[PBE] tetragonal ordered Ca0.5Ba0.5TiO3 (P4/mmm), on the lattice of CaPbTi2O6: mean electron mass = 0.58 electron masses
[LDA] h-boron nitride (P63/mmc), -1% biaxial strain in the (0001) plane: mean electron mass = 0.51 electron masses
[r2SCAN+D3(BJ)-ATM] orthorhombic ordered Hf0.5Ti0.5O2 (Pmc21), +1.5% biaxial strain in the (100) plane: mean electron mass = 1.59 electron masses
[LDA] monoclinic SnHfSiO6 (P2): mean electron mass = 0.76 electron masses
[RPBE] BaSrHf2O6 (P4/mmm), -1.6% biaxial strain in the (110) plane: mean electron mass = 0.49 electron masses
[LDA] tetragonal ordered Na2S0.5Se0.5 (P4/mmm), -1% biaxial strain in the (001) plane: mean electron mass = 0.24 electron masses
[PBEsol+D3(BJ)] monoclinic ordered Mg0.25Cd0.5Zn0.25O (Pm): mean electron mass = 0.12 electron masses
[PBE] monoclinic LaLuTa2O8 (C2), +2% biaxial strain in the (001) plane, other dimensions held (remark: doubtful): mean electron mass = 1.62 electron masses
[PBEsol] monoclinic ordered Cs0.5Rb0.5BiF4 (P2/m), -0.5% biaxial strain in the (010) plane: mean electron mass = 1.27 electron masses
[PBEsol] cubic perovskite calcium zirconium oxide: mean electron mass = 0.50 electron masses
[PBEsol] hexagonal ordered Ge0.5Si0.5O2 (P-6m2): mean electron mass = 0.52 electron masses
[GLLB-SC] trigonal ordered Zn0.5Hg0.5S0.5Se0.5 (P3m1), at 1.5 GPa: mean electron mass = 0.08 electron masses
[PBEsol] 21R-silicon carbide, +3% uniaxial strain along [0001]: mean electron mass = 0.52 electron masses [experimental value: unstrained SiC (alpha, wurtzite, P63mc): electron mass 0.6 m_e (300 K)]
[PBEsol] rhombohedral Be3Cd2Zn2Se7 (R3m): mean electron mass = 0.14 electron masses
[PBEsol] ilmenite-type ZnSiO3 (R-3): mean electron mass = 0.33 electron masses
[PBEsol] monoclinic ordered Sc0.25Ga0.25Al0.5N (Pm): mean electron mass = 0.31 electron masses